DFT results

According to r2SCAN, In2B3As2Sb3 (Imm2) has a cell volume per atom of 22.0 A^3/atom.